Simulation summary

At the r2SCAN meta-GGA level, Pd2HfGe2 (I4/mmm) shows a formation energy of -0.46 eV/atom.

At the HSE06 hybrid DFT level, Ba2CuSi (R3m) (remark: doubtful: it includes the strain energy of another functional's geometry) shows a formation energy of -0.31 eV/atom.

According to r²SCAN+SOC, Ga2Al3N3P2 (R3m) has a formation energy of -0.69 eV/atom.

According to DFT (PBEsol), ordered Hg0.6Zn0.4Se (Imm2) has a formation energy of -0.38 eV/atom.